First-principles data

Formula  Space group  Method  Remark  Formation energy [eV per atom]  measured
Ti2Ta2Co5Ni  P4mm  DFT-LDA  doubtful: it includes the strain energy of another functional's geometry  -0.2  -
Y2GaVO7  Cm  DFT (PBEsol)  -  -2.9  -
WHfS4  P-3m1  r2SCAN meta-GGA  doubtful: it includes the strain energy of another functional's geometry  -1.2  -
CaFeCoAs2  I-4m2  DFT (PBE)  -  -0.6  -
ZrCoSi2  P4/mmm  DFT (PBE)  -  -0.4  -
Hf3ZrC3As  Pmmm  r2SCAN meta-GGA  -  -0.9  -
Ag3Zn3AlSn  Pm  r2SCAN meta-GGA  doubtful: it includes the strain energy of another functional's geometry  0.1  -
PbZrO2Se  P4/mmm  DFT-LDA  -  -2.1  -
NbOs2Al  Fm-3m  MACE-MPA-0 (machine-learned potential)  -  -0.4  -
ordered Ga0.2Al0.8P  Imm2  PET-MAD-S 1.6+D3(BJ) (machine-learned potential)  -  -0.7  -
SrVS3  P63/mmc  DFT (PBE)  -  -1.3  -
Sn2Si4C5Ge  Cm  r2SCAN+rVV10  doubtful: it includes the strain energy of another functional's geometry  0.2  -
Pb2CGe  R3m  DFT (PBEsol)  -  1.0  -
InNaO  P4/mmm  PBE+D3  -  -1.0  -
cubic ScN  -  PET-MAD-S 1.6 (machine-learned potential)  -  -2.2  formation enthalpy = -75 kcal/mol (298 K)
Ta4BC  P4/mcc  revPBE  doubtful: it includes the strain energy of another functional's geometry  -0.3  -
K3LiCr2O8  P-3m1  r2SCAN meta-GGA  doubtful: it includes the strain energy of another functional's geometry  -2.1  -
GdNi4B  P6/mmm  PBE+U  -  -0.5  -
ordered TiSe0.5Te1.5  P21/m  r2SCAN+D3(BJ)  -  -0.9  -
FeGeSi  Ima2  DFT (PBEsol)  doubtful: it includes the strain energy of another functional's geometry  -0.2  -
ordered Sn0.5Si0.5C  P-3m1  PET-OMAD-S (machine-learned potential)  doubtful: it includes the strain energy of another functional's geometry  0.8  -
TlI-type AgCl  Cmcm  DFT (PBEsol)  -  -0.4  AgCl (cubic, Fm-3m): formation enthalpy = -127 kJ/mol (298 K)
Al4PSb2As  Pm  DFT (PBEsol)  -  -0.3  -
Mg3Au3GaSb  R3m  DFT (PBE)  -  -0.3  -
Pb2Pd3Ge  R-3m  DFT (PBEsol)  doubtful: it includes the strain energy of another functional's geometry  -0.3  -
Sn2NCl  P-4m2  r2SCAN meta-GGA  doubtful: it includes the strain energy of another functional's geometry  -0.1  -
Pb2HfSnO6  I4/m  MACE-MPA-0 (machine-learned potential)  -  -2.1  -
ordered RuBr1.5I1.5  Amm2  PBE+D3(BJ)  -  -0.4  -
CdAl2SnO6  P-6m2  DFT (PBEsol)  -  -1.7  -
YNbO4  P21/c  MACE-MPA-0 (machine-learned potential)  -  -3.2  -
Pb6C5Ge  P3m1  MACE-MPA-0 (machine-learned potential)  doubtful: it includes the strain energy of another functional's geometry  1.3  -
CsNO  Amm2  r2SCAN meta-GGA  -  -0.2  -